| Compound | Space group | System | Method | Remark | Result |
|---|---|---|---|---|---|
| baddeleyite-type HfO2 | - | (Cu_{i}–Al_{Hf}) defect complex, charge +1, spin 1/2, about C1 symmetry, nucleus: O with 1 Cu at 1.92 Å and 3 Hf at 2.12 to 2.18 Å, 1.92 Å from the atom with the most spin | DD-PBE0 on HSE06 geometries | - | isotropic hyperfine parameter a for ¹⁷O -27.9 MHz; anisotropic ¹⁷O hyperfine coupling constant b (A∥ = a + 2b) -14.2 MHz; quadrupolar coupling constant χ of oxygen-17 -2.76 MHz; atomic spin population (Voronoi partitioning) 0.076 electrons |
| monoclinic ZrO2 | P21/c | N on O's site next to Sr on Zr's site, charge +2, spin 1/2, on the O site with 3 Zr at a mean 2.09 Å, about C1 symmetry, nucleus: O with 1 N at 1.36 Å and 3 Zr at 2.26 to 2.42 Å, 1.36 Å from the atom with the most spin | HSE06 | - | isotropic hyperfine parameter a for ¹⁷O -13.6 MHz; anisotropic ¹⁷O hyperfine coupling constant b (A∥ = a + 2b) -22.2 MHz; quadrupolar coupling constant χ of oxygen-17 -12.3 MHz; η_EFG 0.39; atomic spin population (Voronoi partitioning) 0.114 electrons; s-orbital spin population in the atom's PAW sphere 0.002 electrons |
| alpha-Al2O3 | R-3c | Ca on Al's site next to Si on Al's site, charge +2, spin 1, about C1 symmetry, nucleus: O with 3 Al at 1.86 to 1.94 Å, 1 O at 2.13 Å and 1 Ca at 2.14 Å, 5.82 Å from the atom with the most spin | HSE06 | - | isotropic hyperfine parameter a for ¹⁷O -33.9 MHz; anisotropic ¹⁷O hyperfine coupling constant b (A∥ = a + 2b) -35.8 MHz; quadrupolar coupling constant χ of oxygen-17 -6.70 MHz; η_EFG 0.29; atomic spin population (Voronoi partitioning) 0.428 electrons; s-orbital spin population in the atom's PAW sphere 0.011 electrons |
| rutile (TiO2) | - | point defect Os_{Ti}, charge +2, spin 1, about C2h symmetry, nucleus: O with 1 Os at 1.95 Å and 2 Ti at 2.00 to 2.01 Å, 1.95 Å from the atom with the most spin, mean of 2 alike | HSE06 | - | isotropic hyperfine parameter a for ¹⁷O -4.05 MHz; anisotropic ¹⁷O hyperfine coupling constant b (A∥ = a + 2b) 6.04 MHz; quadrupolar coupling constant χ of oxygen-17 -3.92 MHz; η_EFG 0.76; atomic spin population (Voronoi partitioning) 0.139 electrons; s-orbital spin population in the atom's PAW sphere 0.002 electrons |
| argutite (GeO2) | - | point defect Ir_{Ge}, charge 0, spin 1/2, about D2h symmetry, nucleus: O with 2 Ge at 1.88 Å and 1 Ir at 1.94 Å, 1.94 Å from the atom with the most spin, mean of 2 alike | DD-PBE0 on HSE06 geometries | - | isotropic hyperfine parameter a for ¹⁷O -6.59 MHz; anisotropic ¹⁷O hyperfine coupling constant b (A∥ = a + 2b) -14.8 MHz; quadrupolar coupling constant χ of oxygen-17 6.86 MHz; atomic spin population (Voronoi partitioning) 0.086 electrons |
| HfZrO4 | Pc | W on Hf's site next to interstitial O, polar orthorhombic phase, Hf and Zr in alternate (001) planes, charge +1, spin 1/2, about C1 symmetry, nucleus: O with 1 W at 1.95 Å, 1 O at 1.97 Å and 2 Zr at 2.31 to 2.53 Å, part of the defect and with the most spin | HSE06 | this charge is never the stable one | isotropic hyperfine parameter a for ¹⁷O -51.0 MHz; anisotropic ¹⁷O hyperfine coupling constant b (A∥ = a + 2b) -98.4 MHz; quadrupolar coupling constant χ of oxygen-17 -7.04 MHz; η_EFG 0.74; atomic spin population (Voronoi partitioning) 0.600 electrons; s-orbital spin population in the atom's PAW sphere 0.010 electrons |
| cubic Y2O3 | Ia-3 | Si on Y's site next to Si on Y's site, charge +1, spin 1/2, on the Y site with 6 O at a mean 2.28 Å and the Y site with 6 O at a mean 2.28 Å, about C1 symmetry, nucleus: O with 4 Y at 2.24 to 2.29 Å, 4.23 Å from the atom with the most spin | r2SCAN on HSE06 geometries | this charge is never the stable one; in a test radical the isotropic part was over 25% off the all-electron value | isotropic hyperfine parameter a for ¹⁷O -17.2 MHz; anisotropic ¹⁷O hyperfine coupling constant b (A∥ = a + 2b) -3.49 MHz |
| HfSiO4 | I41/amd | La on Hf's site next to interstitial H, charge -1, spin 1/2, about C1 symmetry, nucleus: O with 1 Si at 1.63 Å, 1 Hf at 2.11 Å and 1 La at 2.50 Å, 1.91 Å from the atom with the most spin | r2SCAN on HSE06 geometries | this charge is never the stable one; in a test radical the isotropic part was over 25% off the all-electron value | isotropic hyperfine parameter a for ¹⁷O -64.1 MHz; anisotropic ¹⁷O hyperfine coupling constant b (A∥ = a + 2b) -27.9 MHz |
| MgO | Fm-3m | (Sc_{Mg}–Al_{Mg}) defect complex, charge +1, spin 1/2, about C2v symmetry, nucleus: O with 6 Mg at 2.08 to 2.13 Å, 3.62 Å from the atom with the most spin, mean of 4 alike | r2SCAN on HSE06 geometries | in a test radical the isotropic part was over 25% off the all-electron value | isotropic hyperfine parameter a for ¹⁷O -13.2 MHz; anisotropic ¹⁷O hyperfine coupling constant b (A∥ = a + 2b) -0.39 MHz |
| alpha-quartz SiO2 | P3221 | (Na_{i}–Ga_{Si}) defect complex, charge +1, spin 1/2, about C1 symmetry, nucleus: O with 2 Si at 1.60 to 1.63 Å, 2.54 Å from the atom with the most spin | PBEsol on HSE06 geometries | HSE06, which gave the structure, may spread the hole too far | isotropic hyperfine parameter a for ¹⁷O -7.57 MHz; anisotropic ¹⁷O hyperfine coupling constant b (A∥ = a + 2b) -16.0 MHz; quadrupolar coupling constant χ of oxygen-17 -4.35 MHz; atomic spin population (Voronoi partitioning) 0.096 electrons |